| Crystal | Case | Functional | Remark | ⁶⁹Ga isotropic hyperfine coupling constant [MHz] | ⁶⁹Ga hyperfine tensor eigenvalue closest to zero [MHz] | ⁶⁹Ga hyperfine coupling Ayy (intermediate-magnitude principal value) [MHz] | ⁶⁹Ga HFC tensor principal value of greatest magnitude [MHz] |
|---|---|---|---|---|---|---|---|
| amorphous form of InGaZnO4 | Ga atom (neighbours O at 1.88, 1.91, 1.95, 1.99 and 2.17 Å; nearest metal Zn at 3.07 Å; 4.42 Å from the defect) at an O vacancy (charge +1; the missing O was bonded to 3 In and 1 Ga; nearest metals In at 2.1 Å, In at 2.2 Å, In at 2.3 Å, Ga at 2.3 Å and Ga at 3.3 Å) | HSE06 on r2SCAN geometries | not checked against measurements; a learned potential made the glass; it may ionize in a larger cell; this method's Ga and In couplings were 30 to 70% too small in two measured radicals; the isotropic part lacks core polarization; this form is never the stable one in HSE06 | 90.0 | 87.0 | 87.0 | 95.0 |
| amorphous form of Ga2O3 | Ga atom (neighbours O at 1.91, 1.91, 1.91 and 1.92 Å; nearest metal Ga at 2.90 Å; 1.66 Å from the defect) at an O vacancy (charge +1; the missing O was bonded to 3 Ga; nearest metals Ga at 1.7 Å, Ga at 2.0 Å, Ga at 2.3 Å, Ga at 3.3 Å and Ga at 3.3 Å) | HSE06 on r2SCAN geometries | not checked against measurements; a learned potential made the glass; this method's Ga and In couplings were 30 to 70% too small in two measured radicals; the isotropic part lacks core polarization; this form is never the stable one in HSE06 | 631 | 594 | 599 | 700 |